Compound  Space group  Case  Theory  Remark  Relative energy taking the C2/m atomic ordering with 33% unlike-species pairs as zero [meV/atom]
HfZrS4  P-1  -  HSE06  doubtful: it includes the strain energy of another functional's geometry  -0.047
Sc3In2Al3N8  Cm  Cm order with 50% unlike pairs  PET-OMAD-S+D3(BJ) (machine-learned potential)  -  0.989